DFT results

| crystal | system | functional | remark | result |
|---|---|---|---|---|
| 4H-carborundum | Au_C, Wyckoff 2b site, 4-fold coordinated by Si, mean neighbour distance 1.88 Å | r²SCAN with HSE06 band edges | - | zero phonon line (hole capture at charge +1) 1.72 eV; relaxation energy (hole capture at charge +1) 0.27 eV; mean phonon energy (hole capture at charge +1) 78 meV; lower bound on the Huang Rhys factor (hole capture at charge +1) 3.5; classical barrier to nonradiative capture (hole capture at charge +1) 1.93 eV; emission width at 300 K (hole capture at charge +1) 0.36 eV |
| amorphous SiOCN with 11 at.% H (Si₄₀O₄₀N₁₈C₁₀H₁₄ model) | reaction Si-C + NH3 → Si-NH2 + H-C of one molecule with one Si-C bond, at one 1.86 Å bond picked as typical, with the attacked Si bonded to 2 O, 1 N and 1 C, and the leaving C to 2 H and 2 Si at angles of 109°, 110° and 112° to the bond, with the molecule beside it, before it reacts | r²SCAN+rVV10 | the glass is a bond-switching model | Bader charge of the attacked Si 3.12 e; Bader charge of the leaving C -1.47 e; Bader charge of the molecule's N -1.23 e; Bader charge of the transferred H 0.43 e |
| isolated neutral Mg–Ir diatomic system | lowest-energy state found, separate α and β spatial orbitals | scalar-relativistic r²SCAN | - | net number of unpaired spins (0.6 Å apart) 1; net number of unpaired spins (0.9 Å apart) 1; net number of unpaired spins (1 Å apart) 1; net number of unpaired spins (1.1 Å apart) 1; net number of unpaired spins (1.2 Å apart) 1; net number of unpaired spins (1.3 Å apart) 1 |
| monoclinic zirconium(IV) oxide | Si_Zr-Fᵢ associate, charge -1, atom: O with 1 Si at 1.60 Å and 2 Zr at 2.14 to 2.23 Å, 1.6 Å from the defect | r²SCAN ΔSCF | such values missed their lab check | core-level O 1s binding-energy shift (relative to the same site in the perfect crystal) 1.36 eV; core-level O 1s binding-energy shift (relative to the mean over O's sites in the perfect crystal) 1.13 eV; initial-state part of the O 1s shift (relative to the same site in the perfect crystal) 0.62 eV; final-state (screening) part of the O 1s shift (relative to the same site in the perfect crystal) 0.74 eV |